Calculated properties

[DFT-PBEsol] Mg5STe4 (I-4): E_f = -0.93 eV/atom